Calculations on Y4CoPd3 [Pmm2] with DFT-r2SCAN yield a log moment slope with log volume of 1.87 and a hydrostatic bulk modulus of 78.6 GPa. With r²SCAN+rVV10 shifted to the HSE06 gap, we obtain for RbK₂MgBr₅ [Immm] a refractive index at long wavelengths of 1.67, an electronic permittivity of 2.80, a refractive index at 589 nm of 1.70, a birefringence at long wavelengths of 0.007, a birefringence at 589 nm of 0.007 and a Abbe number of 37. Calculations on C₆H₄BrN₃O₄ [P2₁/c] with r²SCAN+rVV10 yield a nearest neighbours (H–N) of 1.01 Å, a nearest neighbours (C–H) of 1.08 Å, a nearest neighbours (O–N) of 1.22 Å, a nearest neighbours (C–N) of 1.33 Å, a nearest neighbours (C–C) of 1.37 Å and a nearest neighbours (C–Br) of 1.89 Å. Calculations on VAs₃O₉ [Cc] with r²SCAN+U yield a formation energy of -1.57 eV per atom. Calculations on BiOSe [I4/mmm] with r²SCAN shifted to the HSE06 gap yield a calculated onset above band gap of 0.24 eV, an onset of direct absorption at 10 per μm of 1.50 eV, a direct absorption at 589 nm of 17 per μm and an efficiency of an ideal solar cell 0.5 μm thick by direct absorption of 24.9 %. Calculations on NiAs-type TiSb [P6₃/mmc] with DFT-r2SCAN yield a plasma frequency of 2.10 eV, a rms Fermi velocity of 2.13 ×10⁵ m/s, a resistivity times mean free path of 26.1 ×10⁻¹⁶ Ω m², a lowest plasma frequency of 1.65 eV, a highest plasma frequency of 2.78 eV and a resistivity times mean free path along best axis of 16.1 ×10⁻¹⁶ Ω m². With DFT-r2SCAN, we obtain for LaSc₂Rh [Pnma] a formation energy of -0.49 eV per atom. With DFT-r2SCAN, we obtain for LaAg2BiS4 [P2/m] an elastic constant (C46) of -10.5 GPa.